DFT (r2SCAN) gives an In atom (bonded to 5 O; to 6 O without the defect; 2.38 Å from the defect) at an O vacancy (charge 0; the missing O was bonded to 1 In, 1 Ga and 2 Zn; nearest metals Ga at 1.7 Å, Zn at 1.8 Å, Zn at 2.3 Å, In at 2.4 Å and Zn at 3.2 Å) in amorphous InGaZnO₄ (a-InGaZnO₄) (remark: such values missed their lab check, which had only other elements; a learned potential made the glass) a nuclear quadrupole interaction constant C_Q(¹¹⁵In) of -287 MHz and a quadrupolar asymmetry of 0.11.